| compound | space group | system | theory | remark | result | observed |
|---|---|---|---|---|---|---|
| trigonal BiInRbH | P3m1, #156 | - | SG4 | - | B_0 19 GPa | - |
| tetragonal PdZrSc2 | P4/mmm, #123 | - | TASK | - | DOS within ~0.2 eV of E_F 0.996 states/eV per atom; ⟨v_F⟩ 3.305 10⁵ m/s | - |
| SrBiFeSnO6 | R3 | - | DFT (r2SCAN) | not the ground state | isotropic shear modulus μ (Hill approximation) 67.01 GPa; polycrystalline Young's modulus (Hill) 173.8 GPa; C11 253.9 GPa; C12 129.4 GPa; C13 79.01 GPa; C33 214.7 GPa | - |
| rhombohedral Cd2Ni3Y3N2 | R-3m, #166 | - | PET-OMat-S (machine-learned potential) | - | average volume per atom 16.9 A^3/atom | - |
| SeO2 | P21 | - | SevenNet-l3i5+D3(BJ) (machine-learned potential) | doubtful: it relaxed to a cell whose proportions differ from the given one's by over 8% | formation energy -0.71 eV atom⁻¹ | SeO2 (tetragonal, P42/mbc): formation enthalpy = -225.4 kJ/mol (298.15 K) |
| trigonal Lu2CCl2 | P-3m1, #164 | cell parameters taken from Sc2CCl2 | rVV10 | - | average distance from each atom to its closest neighbor 2.499 Å; average of the 6 shortest interatomic distances from the Lu site 2.527 Å | - |
| orthorhombic ferrous disulfide | - | uniaxially strained by -1.2% along [010] | DFT (r2SCAN) | - | longest Fe–X distance (X = first-shell neighbor) 2.246 Å; average transverse strain 0.114 % | - |
| tetragonal Pt2MnTa | I4/mmm, #139 | - | DFT-PBEsol | doubtful | orbital part of the moment on the most strongly magnetic element 0.023 μB | - |
| Au2Mo2O7 | P-1 | - | hybrid DFT (HSE06) | - | calculated smallest direct gap 2.003 eV; harmonic average of the effective mass of holes over crystal directions 2.226 m0 | - |
| monoclinic Ru2As3N | Pm, #6 | - | DFT-PBEsol | - | power reflection coefficient at 589 nm 50.02 %; optical constant n at 589 nm 4.874; k at 589 nm 2.122; optical constant n at 193 nm 1.488; k at 193 nm 2.821 | - |
| monoclinic Mo2W2S2Te5Se | Cm, #8 | +3% (001) biaxial strain | rev-vdW-DF2 | - | calculated bandgap 0.44 eV | - |
| triclinic C4H10Se | P1, #1 | - | r²SCAN+D3(BJ) | - | electron effective mass m* 1.15 m0 | - |
| ScAgTeSe | P2/m | - | DFT-PBEsol | - | formation energy -0.91 eV atom⁻¹ | - |
| CsCl-type CaHg | Pm-3m | - | WC+SOC | - | DOS within ~0.2 eV of E_F 0.627 states/eV per atom; ⟨v_F⟩ 6.265 10⁵ m/s | - |
| monoclinic CuPt3Co3 | Cm, #8 | - | DFT (r2SCAN) | - | cell length a 8.793 Å; lattice constant b 2.684 Å; c lattice constant 7.812 Å; D_calc 14.92 g/cm^3; average distance from each atom to its closest neighbor 2.573 Å; lattice angle β of the conventional cell 94.60 ° | - |
| tetragonal Al4Ga2P3Sb3 | P-4m2, #115 | -2.4% (001) biaxial strain | DFT-PBEsol | - | electron effective mass m* 0.27 m0 | - |